Calculated properties

Crystal; Symmetry; Functional; Harmonic mean of the directional hole effective masses [mₑ]
Sn3GeO4; #8; r²SCAN+rVV10; 0.821